Computed values

At the r2SCAN level, a neutral Si-on-Ge antisite (site 5 of 5) in SiGe5N8 (space group Pm) (28-atom cell) shows a mean outward NN displacement Δr around the defect of -0.082 Å and a maximum host-atom displacement of 0.088 Å. According to r2SCAN, neutral magnesium on the silver site (site 3 of 3) in monoclinic MgAg3 (space group C2/m, monoclinic) (calculated in a cell of 32 atoms) has a mean outward NN displacement Δr around the defect of 0.018 Å and a maximum host-atom displacement of 0.095 Å. According to r2SCAN, neutral vanadium on the niobium site in cubic TiNbV4 (space group F-43m, cubic) (calculated in a cell of 24 atoms) has a mean outward NN displacement Δr around the defect of -0.043 Å and a maximum host-atom displacement of 0.057 Å. At the r2SCAN level, a neutral indium monovacancy (site 1 of 6) in trigonal In6P4AsSb (space group P3m1, trigonal) (calculated in a cell of 36 atoms) shows a mean outward NN displacement Δr around the defect of -0.070 Å and a maximum host-atom displacement of 0.248 Å. According to HSE06, a neutral sulfur monovacancy (site 1 of 5) in monoclinic Zn6S5Se (space group Cm, monoclinic) (calculated in a cell of 36 atoms) has a mean outward NN displacement Δr around the defect of -0.149 Å and a maximum host-atom displacement of 0.667 Å. At the HSE06 level, a neutral strontium monovacancy in rhombohedral strontium nitride hydride (space group R-3m, rhombohedral) (calculated in a cell of 28 atoms) shows a mean outward NN displacement Δr around the defect of 0.264 Å and a maximum host-atom displacement of 0.294 Å. At the r2SCAN level, a neutral magnesium monovacancy (next to 6 Ga and 6 Mg) in rhombohedral Mg2Ga (space group R32, rhombohedral) (calculated in a cell of 24 atoms) shows a mean outward NN displacement Δr around the defect of -0.015 Å and a maximum host-atom displacement of 0.624 Å. At the r2SCAN level, neutral zinc on the copper site (site 3 of 4) in tetragonal Cu9ZnGa2 (space group P4/mmm, tetragonal) (calculated in a cell of 48 atoms) shows a mean outward NN displacement Δr around the defect of 0.020 Å and a maximum host-atom displacement of 0.054 Å. At the PBEsol level, a neutral selenium monovacancy (next to 3 Cr and 1 Ni) in cubic InCr4NiSe8 (space group F-43m, cubic) (calculated in a cell of 28 atoms) (remark: doubtful) shows a mean outward NN displacement Δr around the defect of 0.231 Å and a maximum host-atom displacement of 0.616 Å. At the r2SCAN level, a neutral iron monovacancy (4-fold site) in rhombohedral MgCr3Fe2O8 (space group R3m, rhombohedral) (calculated in a cell of 28 atoms) shows a mean outward NN displacement Δr around the defect of 0.125 Å and a maximum host-atom displacement of 0.184 Å. According to r2SCAN, a neutral Ag vacancy in SrY2Ag2Al7 (space group C2/m) (36-atom cell) has a mean outward NN displacement Δr around the defect of -0.023 Å and a maximum host-atom displacement of 0.099 Å. According to r2SCAN, neutral sulfur on the tellurium site (site 2 of 4) in orthorhombic Cd8STe7 (space group Amm2, orthorhombic) (calculated in a cell of 32 atoms) has a mean outward NN displacement Δr around the defect of -0.210 Å and a maximum host-atom displacement of 0.221 Å. According to r2SCAN, a neutral aluminum monovacancy (next to 4 Ag and 8 Al) in monoclinic AgAl (space group C2/m, monoclinic) (calculated in a cell of 24 atoms) has a mean outward NN displacement Δr around the defect of -0.032 Å and a maximum host-atom displacement of 0.067 Å. According to r2SCAN, a neutral Zn vacancy (4-fold site) in LaZn3Si (space group I4mm) (25-atom cell) has a mean outward NN displacement Δr around the defect of 0.001 Å and a maximum host-atom displacement of 0.112 Å. At the PBEsol level, a neutral manganese monovacancy in triclinic MnCr2Se4 (space group P-1, triclinic) (calculated in a cell of 28 atoms) shows a mean outward NN displacement Δr around the defect of -0.034 Å and a maximum host-atom displacement of 0.085 Å. According to r2SCAN, a neutral silicon monovacancy (site 6 of 7) in rhombohedral GeSi15 (space group R3, rhombohedral) (calculated in a cell of 32 atoms) has a mean outward NN displacement Δr around the defect of -0.372 Å and a maximum host-atom displacement of 1.135 Å.